hydroxylated β-Ga2O3(010) bearing 5.8 terminal and 5.8 bridging OH groups per nm², reaction O-H* + SiH3(NiPr2) → O-SiH3* + HNiPr2 (first ligand exchange), simulation cell of area 1.37 nm² / r²SCAN+rVV10 (remark: other bonds change too) / newly formed Si–O bond distance in the final state 1.63 Å
O-terminated TiN(111) (O in all next-layer N positions) with H on one O in three, reaction O-H* + Si2Cl6 → O-Si(SiCl3)Cl2* + HCl (first ligand exchange; SiCl3 = trichlorosilyl), surface supercell of 0.93 nm² / r²SCAN+rVV10 / new Si-O bond length in the product 1.65 Å
α-cristobalite SiO2(101) with 4.9 NH2 per nm², etch step (*O)3SiF + H2O(g) → (*O)2SiF(OH) + *OH (H2O breaking the Si-O back bond), in-plane cell area of 1.63 nm² / r²SCAN+rVV10 (remark: the surface is metastable, as it has a lower form) / newly formed Si–O bond distance in the product state 1.63 Å / newly formed O–H bond distance in the product state 0.97 Å
hydroxylated α-Al2O3(0001), with 15.3 bridging OH per nm², reaction O-H* + (O)2Si(OEt)2* → (O)3Si(OEt)* + EtOH (later ligand exchange; following O-H* + Si(OEt)4 → O-Si(OEt)3* + EtOH and then O-H* + O-Si(OEt)3* → (O)2Si(OEt)2* + EtOH; the grafted Si is bonded to two O of the surface), 1.37 nm² cell / r²SCAN+rVV10 / newly formed Si–O bond distance in the final state 1.62 Å